First-principles data

| formula | symmetry | functional | result |
|---|---|---|---|
| (NH4)2Mg3(SO4)3(OH)2·2H2O | Cmc21 | r²SCAN+rVV10 shifted to the HSE06 gap | long-wavelength refractive index 1.56; optical dielectric constant 2.44; index of refraction at 589 nm 1.57; long-wavelength birefringence 0.006; double refraction for 589 nm light 0.006; νd 89 |
| BaVO3 | C2221 | r²SCAN+U | electron density-of-states effective mass 2.6 m0; conduction band effective density of states Nc at 300 K 1e+20 per cm³; energy of the next same-spin conduction band above the lowest conduction band 0.00 eV; energy of the opposite-spin conduction band minimum above the CBM 0.39 eV; effective hole mass 3.2 m0; mdh* 1.9 m0 |